Computed values

crystal; symmetry; system; theory; remark; surface energy per unit area [J/m^2]; expt.
SnS; Pnma; (010) surface, 4.0 Å film; LDA; -; 0.46; -
ordered In₀.₅Al₀.₅P₀.₅As₀.₅; R3m; (112̄0) facet, 4.1 Å film; SevenNet-l3i5 (machine-learned potential); -; 0.47; -
NiFe; P-6m2; (11-20) surface, 6.2 Å film; GGA-PBE; doubtful: it includes the strain energy of another functional's geometry; 2.45; -
Pt1 Si2 Zr1; Pmn2₁; (100) facet, 6.1 Å film; GGA-PBE; -; 1.19; -
Fe; Fm3̄m; (001) facet, 5.1 Å film; EAM (force field); -; 1.49; Fe (phase not stated): mean surface energy 2.1 J/m² (generally measured just below melting point)
hexagonal FeSe; -; (112̄0) facet, 7.7 Å film; GGA-PBE; -; 0.42; -
CsCl-type YCu; -; (110) facet, 14.7 Å film; GGA-PBEsol; doubtful: it includes the strain energy of another functional's geometry; 1.19; -
HfTiSi4; Amm2; (010) surface, 7.2 Å film; GGA-PBEsol; -; 2.15; -
TiMoN; I-4m2; (100) surface, 4.2 Å film; optB88-vdW; doubtful: it includes the strain energy of another functional's geometry; 1.99; -
Th1 Tl3; Pm3̄m; (111) facet, 8.2 Å film; SevenNet-l3i5 (machine-learned potential); -; 0.44; -
Al4 Cu1 Zn1; I422; (100) facet, 9.3 Å film; GGA-PBEsol; doubtful: it includes the strain energy of another functional's geometry; 1.20; -
alpha-cristobalite SiO₂; P4₁2₁2; (001) facet, 7.1 Å film; SevenNet-0 (machine-learned potential); -; 1.90; SiO2 (amorphous, fused silica): mean surface energy 0.3 J/m² (approximate, solid-vapour)
Bi2 O3; P4̄2₁c; (001) facet, 5.5 Å film; PET-OMAD-S (machine-learned potential); -; 0.55; -
As3 Ca2 Cs1 Rb4; I4/mmm; (100) facet, 8.2 Å film; PET-OMat-S (machine-learned potential); -; 0.24; -
Bi1 Na1 O2; C2/c; (001) facet, 9.6 Å film; LAK; doubtful: it includes the strain energy of another functional's geometry; 0.44; -
HfO2; P42/nmc; (100) surface, 5.4 Å film; r²SCAN; doubtful: it includes the strain energy of another functional's geometry; 2.09; -